At the r²SCAN+rVV10 level, C12H12Br2N2Zn in P-1 shows a NN H–C separation of 1.08 Å, a NN N–C separation of 1.34 Å, a C–C nearest-neighbor distance of 1.38 Å, a NN N–Zn separation of 2.02 Å and a NN Zn–Br separation of 2.36 Å.
According to DFT (r2SCAN), Pd12PtAg3 in P4/mmm has a ρλ product along the least favorable axis of 11.4 ×10⁻¹⁶ Ω m² and a spin polarisation of the current of 30 %.
At the r²SCAN+rVV10 level, Ba3Au4Bi2 in C2/m shows a real part of the dielectric function at 633 nm of 8.2 and an imaginary part of the dielectric function at 633 nm of 16.
At the DFT (r2SCAN) level, Ba2MgCuZn2 in Ibam shows a mean net atomic charge of Ba from Bader analysis of 1.01 e, a mean net atomic charge of Mg from Bader analysis of 1.11 e, a mean net atomic charge of Cu from Bader analysis of -0.51 e and a mean net atomic charge of Zn from Bader analysis of -1.31 e.